Calculated properties

## shorted FeCAP made of (111)-oriented Pca21 Hf0.5Zr0.5O2 and Ru(0001) electrodes, 6 cation planes thick, ordered alloy, hcp Ru strained to fit the film, abrupt single-domain model, polarization counted from cubic fluorite, with 1/2 O removed for each outermost cation at its top interface, polarized away from the top interface
PBEsol on r²SCAN+rVV10 geometries results
remark: not checked against measurements
out-of-plane electric field in the film (negative if it opposes the polarization): 2.5 MV/cm